crystal & space group & case & method & remark & result \\
\hline
bixbyite indium oxide & Ia$\bar{3}$ & substitutional Na impurity at the In site, Wyckoff 24d, CN = 6 (O), d$_{avg}$ = 2.19 Å, optimal growth conditions for incorporation, μ_Na = μ_Na(element) + (-2.34 eV), μ_In = μ_In(element) + (-2.98 eV) & r2SCAN with HSE06 band edges + a polaron self-interaction correction & not checked against measurements & formation energy with Fermi level at valence band top (charge -1) 5.12 eV \\
cubic SrTiO3 & Pm-3m & P on Sr's site, in the growth that favours it most, with chemical potentials relative to the elements of -0.18 eV for P and -3.49 eV for Sr & r2SCAN with HSE06 band edges & not checked against measurements & formation energy with Fermi level at valence band top (charge +3) -5.86 eV; formation energy with Fermi level at valence band top (charge +1) -0.90 eV; formation energy with Fermi level in mid gap -0.87 eV \\
m-hafnium oxide & - & N in an interstitial position, optimal growth conditions for doping, N at -1.03 eV on a chemical-potential scale where the pure element is 0 & r2SCAN with HSE06 band edges & a lower state may be missing; the guest may have taken a host atom's site; not checked against measurements & formation energy with Fermi level at valence band top (charge -3) 15.08 eV \\
zinc-blende ZnS & - & substitutional As impurity at the S site, under the most favourable growth conditions for the dopant, Δμ_As = -0.22 eV and Δμ_S = -1.75 eV relative to the elemental phases & r2SCAN with HSE06 band edges + a polaron self-interaction correction & not checked against measurements & formation energy with Fermi level at valence band top (charge 0) 1.25 eV \\
wurtzite cadmium sulfide & P6$_3$mc & substitutional O impurity at the S site, under the most favourable growth conditions for the dopant, Δμ_O = -1.98 eV and Δμ_S = -0.92 eV relative to the elemental phases & r2SCAN+rVV10 with HSE06 band edges & not checked against measurements & formation energy with Fermi level at valence band top (charge +2) 1.37 eV; formation energy with Fermi level at valence band top (charge 0) 0.60 eV; formation energy with Fermi level in mid gap 0.60 eV \\
ZrO2 & Pca21 & interstitial Ni, in the growth that favours it most, with chemical potentials relative to the elements of 0 eV for Ni & r2SCAN with HSE06 band edges & a lower state may be missing; not checked against measurements & formation energy with Fermi level at valence band top (charge +4) -4.74 eV; formation energy with Fermi level at valence band top (charge +3) -3.92 eV; formation energy with Fermi level at valence band top (charge +2) -2.71 eV; formation energy with Fermi level at valence band top (charge +1) -0.18 eV; formation energy with Fermi level at valence band top (charge 0) 3.61 eV; formation energy with Fermi level at valence band top (charge -1) 8.49 eV \\
indium aluminum arsenide In$_3$AlAs$_4$ & P$\bar{4}$3m & substitutional Sb impurity at the Al site, chemically ordered alloy, growth conditions giving the lowest formation energy, Δμ(Sb) = -0.02 eV, Δμ(Al) = -1.22 eV with respect to elemental Sb and Al & r2SCAN+rVV10 with HSE06 band edges & not checked against measurements & formation energy with Fermi level at valence band top (charge +2) -0.06 eV; formation energy with Fermi level at valence band top (charge +1) 0.52 eV; formation energy with Fermi level at valence band top (charge 0) 1.50 eV; formation energy with Fermi level at valence band top (charge -1) 3.23 eV; formation energy with Fermi level in mid gap 0.97 eV \\
B-tantalum pentoxide & C2/c & substitutional Mg impurity at the Ta site, under the most favourable growth conditions for the dopant, Δμ_Mg = -5.48 eV and Δμ_Ta = -8.07 eV relative to the elemental phases & r2SCAN with HSE06 band edges & not checked against measurements & formation energy with Fermi level at valence band top (charge +1) 3.79 eV; formation energy with Fermi level at valence band top (charge 0) 5.07 eV; formation energy with Fermi level at valence band top (charge -3) 9.33 eV; formation energy with Fermi level in mid gap 2.22 eV \\
AlSb & F-43m & interstitial Na, in the growth that favours it most, with chemical potentials relative to the elements of -0.67 eV for Na & r2SCAN+rVV10 with HSE06 band edges + a hydrogenic model with r2SCAN's band mass & a lower state may be missing; not checked against measurements & formation energy with Fermi level at valence band top (charge 0) 1.72 eV \\
zinc-blende GeSi & - & substitutional Sc impurity at the Ge site, under the most favourable growth conditions for the dopant, Δμ_Sc = -1.79 eV and Δμ_Ge = 0 eV relative to the elemental phases & r2SCAN with HSE06 band edges & not checked against measurements & formation energy with Fermi level at valence band top (charge 0) 3.99 eV; formation energy with Fermi level at valence band top (charge -1) 4.49 eV; formation energy with Fermi level at valence band top (charge -2) 5.90 eV; formation energy with Fermi level in mid gap 3.94 eV \\
disilicon dinitride oxide & Cmc2$_1$ & substitutional Pt impurity at the Si site, Δμ$_i$ = 0 for all elements, relative to the elemental phases & HSE & a hybrid suits this metal reservoir poorly; not checked against measurements & formation energy with Fermi level at valence band top (charge -3) 20.45 eV; formation energy with Fermi level at valence band top (charge -4) 26.05 eV \\
alpha-germanium selenide & Pnma & substitutional Na impurity at the Ge site, under the most favourable growth conditions for the dopant, Δμ_Na = -2.1 eV and Δμ_Ge = 0 eV relative to the elemental phases & r2SCAN+rVV10 with HSE06 band edges & not checked against measurements & formation energy with Fermi level at valence band top (charge -1) 1.01 eV; formation energy with Fermi level in mid gap 0.33 eV \\
HfZrO4 & Cmmm & interstitial Ta, in the growth that favours it most, with chemical potentials relative to the elements of 0 eV for Ta & r2SCAN with HSE06 band edges & a lower state may be missing; not checked against measurements & formation energy with Fermi level at valence band top (charge +3) -7.66 eV; formation energy with Fermi level at valence band top (charge +2) -3.68 eV; formation energy with Fermi level at valence band top (charge +1) 0.32 eV; formation energy with Fermi level at valence band top (charge 0) 4.49 eV; formation energy with Fermi level at valence band top (charge -1) 8.93 eV; formation energy with Fermi level at valence band top (charge -2) 13.80 eV \\
gallium aluminum nitride GaAl$_7$N$_8$ & Cm & substitutional Mg impurity at the Al site, ordered alloy, 2a site coordinated by 4 N at an average distance of 1.90 Å, under the growth conditions most favorable for this defect, Δμ_Mg = -0.85 eV and Δμ_Al = -2.23 eV relative to the elemental phases & r2SCAN with HSE06 band edges + a polaron self-interaction correction & not checked against measurements & formation energy with Fermi level at valence band top (charge 0) 2.14 eV \\
bixbyite scandium oxide & - & As in an interstitial position, optimal growth conditions for doping, As at 0 eV on a chemical-potential scale where the pure element is 0 & r2SCAN with HSE06 band edges & a lower state may be missing; an unsure finite-size correction; not checked against measurements & formation energy with Fermi level at valence band top (charge +5) -5.72 eV; formation energy with Fermi level at valence band top (charge +4) -3.91 eV; formation energy with Fermi level at valence band top (charge +3) -3.11 eV \\
α-As2Te3 & C2/m & Hf on As's site, on the 4i site with 6 Te neighbours at a mean 2.87 Å, in the growth that favours it most, with chemical potentials relative to the elements of -2.98 eV for Hf and 0 eV for As & r2SCAN+rVV10 with HSE06 band edges & not checked against measurements & formation energy with Fermi level at valence band top (charge +1) 0.12 eV; formation energy with Fermi level in mid gap 0.50 eV \\
4H-SiC & P63mc & Re on Si's site, on the 2b site with 4 C neighbours at a mean 1.89 Å, in the growth that favours it most, with chemical potentials relative to the elements of -0.13 eV for Re and -0.59 eV for Si & r2SCAN with HSE06 band edges & an unsure finite-size correction; not checked against measurements & formation energy with Fermi level at valence band top (charge +3) 1.95 eV \\
alpha-tin monoxide & - & substitutional Si impurity at the O site, under the most favourable growth conditions for the dopant, Δμ_Si = -3.29 eV and Δμ_O = -2.93 eV relative to the elemental phases & r2SCAN+rVV10 with HSE06 band edges & an unsure finite-size correction; the defect may not keep this charge in a larger cell; not checked against measurements & formation energy with Fermi level at valence band top (charge -1) 7.89 eV \\
hexagonal La2O3 & P-3m1 & interstitial Mo, with the pure elements as reservoirs & HSE & a lower state may be missing; a hybrid suits this metal reservoir poorly; not checked against measurements & formation energy with Fermi level at valence band top (charge 0) 5.10 eV \\
zircon-type ZrSiO$_4$ & - & substitutional Gd impurity at the Si site, Δμ$_i$ = 0 for all elements, relative to the elemental phases & HSE & the guest's 4f shell is frozen; not checked against measurements & formation energy with Fermi level at valence band top (charge -1) 6.80 eV \\
2H-tungsten diselenide & - & Si in an interstitial position, optimal growth conditions for doping, Si at -0.22 eV on a chemical-potential scale where the pure element is 0 & r2SCAN+rVV10 with HSE06 band edges & a lower state may be missing; not checked against measurements & formation energy with Fermi level at valence band top (charge +2) 2.85 eV; formation energy with Fermi level at valence band top (charge +1) 3.67 eV; formation energy with Fermi level at valence band top (charge 0) 4.37 eV; formation energy with Fermi level at valence band top (charge -1) 5.15 eV; formation energy with Fermi level at valence band top (charge -2) 6.02 eV; formation energy with Fermi level in mid gap 4.35 eV \\
ferroelectric lithium niobate & R3c & Cl in an interstitial position, optimal growth conditions for doping, Cl at -1.2 eV on a chemical-potential scale where the pure element is 0 & r2SCAN with HSE06 band edges & a lower state may be missing; not checked against measurements & formation energy with Fermi level at valence band top (charge +2) 0.55 eV; formation energy with Fermi level at valence band top (charge 0) 5.68 eV; formation energy with Fermi level at valence band top (charge -1) 7.93 eV \\
indium gallium zinc oxide & R3m & Cr in an interstitial position, optimal growth conditions for doping, Cr at -1.77 eV on a chemical-potential scale where the pure element is 0 & r2SCAN with HSE06 band edges & a lower state may be missing; the defect may not keep this charge in a larger cell; an unsure finite-size correction; not checked against measurements & formation energy with Fermi level at valence band top (charge +6) -5.16 eV \\
yttrium aluminum garnet (YAG) & - & Mo in an interstitial position, optimal growth conditions for doping, Mo at 0 eV on a chemical-potential scale where the pure element is 0 & r2SCAN with HSE06 band edges & a lower state may be missing; an unsure finite-size correction; not checked against measurements & formation energy with Fermi level at valence band top (charge +6) -8.76 eV; formation energy with Fermi level at valence band top (charge +5) -8.07 eV; formation energy with Fermi level at valence band top (charge +4) -6.60 eV; formation energy with Fermi level at valence band top (charge +3) -3.92 eV; formation energy with Fermi level in mid gap 5.46 eV \\
indium aluminum nitride InAl$_7$N$_8$ & Cm & B in an interstitial position, ordered alloy, elemental reference states for all atomic chemical potentials & HSE & a lower state may be missing; not checked against measurements & formation energy with Fermi level at valence band top (charge -1) 9.50 eV \\
zinc-blende indium arsenide & F$\bar{4}$3m & substitutional Be impurity at the In site, under the most favourable growth conditions for the dopant, Δμ_Be = -0.11 eV and Δμ_In = -0.42 eV relative to the elemental phases & r2SCAN+rVV10 with HSE06 band edges + a hydrogenic model with r2SCAN's band mass & not checked against measurements & formation energy with Fermi level at valence band top (charge 0) 0.80 eV \\
wurtzite GaN & P63mc & interstitial Ta, in the growth that favours it most, with chemical potentials relative to the elements of -1.4 eV for Ta & r2SCAN with HSE06 band edges & a lower state may be missing; an unsure finite-size correction; the guest may have taken a host atom's site; not checked against measurements & formation energy with Fermi level at valence band top (charge +4) 1.78 eV; formation energy with Fermi level at valence band top (charge +3) 2.57 eV; formation energy with Fermi level in mid gap 7.39 eV \\
wurtzite AlN & P63mc & interstitial Au, in the growth that favours it most, with chemical potentials relative to the elements of 0 eV for Au & r2SCAN with HSE06 band edges & a lower state may be missing; the defect may not keep this charge in a larger cell; an unsure finite-size correction; not checked against measurements & formation energy with Fermi level at valence band top (charge +4) 5.60 eV; formation energy with Fermi level at valence band top (charge +3) 5.20 eV \\
rutile GeO2 & P42/mnm & interstitial Cr, in the growth that favours it most, with chemical potentials relative to the elements of -2.05 eV for Cr & r2SCAN with HSE06 band edges & a lower state may be missing; not checked against measurements & formation energy with Fermi level at valence band top (charge +2) -0.69 eV \\
alpha-silicon nitride & - & substitutional Cd impurity at the Si site, 6c Wyckoff site, 4-fold coordinated by nitrogen at 1.73 Å on average, optimal growth conditions for incorporation, cadmium and silicon chemical potentials of 0 and -1.6 eV relative to the pure elements & r2SCAN with HSE06 band edges & not converged with the cell's size; not checked against measurements & formation energy with Fermi level at valence band top (charge 0) 7.38 eV; formation energy with Fermi level at valence band top (charge -2) 10.27 eV; formation energy with Fermi level in mid gap 4.14 eV \\
ferroelectric lithium tantalate & R3c & N in an interstitial position, optimal growth conditions for doping, N at -1.03 eV on a chemical-potential scale where the pure element is 0 & r2SCAN with HSE06 band edges & a lower state may be missing; not checked against measurements & formation energy with Fermi level at valence band top (charge -3) 17.03 eV; formation energy with Fermi level in mid gap 5.45 eV \\
Pb2ZrTiO6 & R3m & interstitial H, in the growth that favours it most, with chemical potentials relative to the elements of -0.71 eV for H & r2SCAN with HSE06 band edges & a lower state may be missing; not checked against measurements & formation energy with Fermi level at valence band top (charge +1) -1.22 eV; formation energy with Fermi level at valence band top (charge -1) 5.04 eV; formation energy with Fermi level in mid gap 0.72 eV \\